Calculated properties

| crystal | case | functional | remark | result |
|---|---|---|---|---|
| ClF<sub>3</sub> on O-precovered Mo(110) (half monolayer, threefold hollows, 2×1 periodicity) | coverage 0.89 per nm², reacted: split into Cl (on Mo) and 3 × F (on Mo), 3 Cl-F bonds opened | r²SCAN+rVV10 | - | net Bader charge of the original adsorbate species -2.59 e; Φ(with adsorbate) − Φ(without adsorbate) 0.39 eV |
| gas-phase reaction GeHF3 → GeF3 + H | - | a collision-limit estimate on ωB97M-V//PBE0-D3(BJ) | not checked against measurements | upper bound on log10(k∞/s⁻¹) at 200 °C -22.1; upper bound on log10(k∞/s⁻¹) at 300 °C -15.3; upper bound on log10(k∞/s⁻¹) at 400 °C -10.5 |
| Al(N(CH<sub>3</sub>)<sub>2</sub>)Cl<sub>2</sub> fragment on the aluminum/Ir-terminated IrAl(110) surface | - | rev-vdW-DF2 | - | minimum adsorbate–surface Al–Ir distance 2.46 angstrom; shortest Al(adsorbate)–Al(surface) bond length 2.83 angstrom; minimum adsorbate–surface N–Al distance 2.02 angstrom; minimum adsorbate–surface Cl–Ir distance 2.58 angstrom; r(Al–N) within the adsorbate 1.95 angstrom; r(C–N) within the adsorbate 1.48 angstrom |
| amorphous In-Ga-Zn oxide (In:Ga:Zn = 1:3:2) | Zn atom (bonded to 4 O; 2.50 Å from the defect) at interstitial H (charge -1; as a hydroxyl; nearest metals Ga at 2.4 Å, Zn at 2.5 Å, Zn at 2.5 Å, Zn at 2.7 Å and Ga at 2.7 Å) | r²SCAN | such values missed their lab check; a learned potential made the glass; metals trap two of the electrons, and in HSE06 such forms are almost never as stable as charge +1; includes a lasting rearrangement of the glass | ⁶⁷Zn NMR quadrupolar coupling parameter C_Q -18.2 MHz; EFG asymmetry parameter η 0.60 |
| amorphous SiO<sub>2</sub> surface bearing 4.1 OH groups per nm² | reaction [C4H9O3P]H* + HfCp(NMe2)3 → [C4H9O3P]Hf(C5H5)(NMe2)2* + HNMe2 (HfCp(NMe2)3 = (cyclopentadienyl)tris(dimethylamido)hafnium) at a full inhibitor layer of butylphosphonic acid (bound by BuPO3H2 + OH* → PC4H10O3* + H2O; 3.4 per nm²), less one molecule per cell,, 1.45 nm² cell, gas at 10 Pa | transition-state theory on r²SCAN+rVV10 | not checked against measurements; an upper limit; one patch of a glass that a learned potential made; the slab has a lower form; with estimated vibrations | log10 of the reactive uptake coefficient at 250 °C 0.0 |
| elementary step CHCHC* + * → CHC* + CH* on Co(0001) | - | rev-vdW-DF2 | this method missed its lab check; the barrier may be too low, as DFT didn't follow the whole path | forward activation barrier from the adsorbed reactant 0.83 eV |
| gaseous CHF2⁺ | singlet, cation of: difluoromethyl radical | ωB97X-D3(BJ) | - | energy of zero-point vibrations 0.577 eV |
| amorphous HfO<sub>2</sub> surface bearing 6.7 OH groups per nm² | reaction O-H* + Hf(MeCp)2Me(OMe) → O-Hf(MeCp)2Me* + MeOH (Hf(MeCp)2Me(OMe) = methoxo(methyl)bis(methylcyclopentadienyl)hafnium) at a full inhibitor layer of bis(dimethylamino)dimethylsilane (bound by SiMe2(NMe2)2 + H* → SiC4H12N* + C2H7N; 1.7 per nm²), 1.19 nm² cell | rev-vdW-DF2//r²SCAN+rVV10 | not checked against measurements; a product has no bond to the surface, and might desorb; a surface atom is drawn up, over an unknown barrier; one patch of a glass that a learned potential made | energy of the adsorbed products relative to the separated reactants 0.64 eV; overall energy change of reaction from isolated reactants to isolated products 1.53 eV |